Calculated properties

| Formula | Case | Method | Remark | Activation barrier (from the adsorbed state) [eV] | Transition-state energy (relative to the separated reactants) [eV] | Reverse barrier (from the adsorbed products) [eV] |
|---|---|---|---|---|---|---|
| amorphous Si3N4 surface with 4.3 F/nm² and 4.3 NH/nm² | etch step (*N)2(*NH)SiF + HF(g) + HF(g) → (*N)(*NH)SiF2 + *NH + HF(g) (HF breaking the Si-N back bond (to *N), with a second HF as the proton's relay), at the Si that starts bonded to F at 1.59, N at 1.69, N at 1.80 and N at 1.84 Å, whose 1.80 Å bond breaks, 1.16 nm² cell | HSE06-D3(BJ)//r2SCAN+rVV10 | r2SCAN+rVV10 missed its lab check on barriers; its edge-sharing tetrahedra may be unusually reactive; one patch of a glass that a learned potential made; one site of one small amorphous model; the surface is metastable, as it has a lower form | 1.43 | 0.36 | 1.14 |